First-principles data

[HSE06 hybrid DFT] cubic magnesium oxide MgO (Fm-3m), (V_{O} + Sc_{Mg}) complex: binding energy (Fermi energy at the valence band edge, energy released on pairing) = -1.28 eV, binding energy (Fermi energy at mid-gap, energy released on pairing) = -0.52 eV, binding energy (Fermi energy at the conduction band edge, energy released on pairing) = 0.54 eV, binding energy (neutral defects, energy released on pairing) = 0.54 eV
[r2SCAN meta-GGA] hexagonal elpasolite AlNaCs2F6 (R-3m), (0001) surface, terminated by half a plane of Na over CsF3, from the bulk band edges: conduction band minimum below the vacuum level = -2.33 eV
[r2SCAN meta-GGA] V3SiC (Cmcm), Si and V on each other's sites, charge: 0: formation energy of a close antisite pair = 4.49 eV
[r2SCAN with HSE06 band edges] GaAl2As3 (Cc), Mg on Al's site, site 4a at 0.5 0.08 0.5, in the growth that favours it most: formation energy with the Fermi level at midgap = 0.32 eV
[r2SCAN with HSE06 band edges] chalcopyrite Ga0.5Al0.5As, As_{Al} (remark: further charges may be stable): number of singly occupied orbitals in the +2 charge state = 0.00, number of singly occupied orbitals in the +1 charge state = 1, number of singly occupied orbitals in the 0 charge state = 0.00, number of singly occupied orbitals in the -2 charge state = 0.00
[r2SCAN meta-GGA] Mg2GaVN4 (Pmn21), (110) surface, ending in Ga over N, from the bulk band edges: ionization potential (IP) = 5.08 eV
[HSE06 hybrid DFT] Cd4TeSe2S (I-42m), (001) surface, ending in half a plane of Cd over TeS, from the bulk band edges: ionization potential (IP) = 5.80 eV
[HSE06 hybrid DFT] monoclinic ZrCu2Te2S (C2/m), (100) surface, terminated by Cu over TeS, from the bulk band edges: ionization potential (IP) = 4.77 eV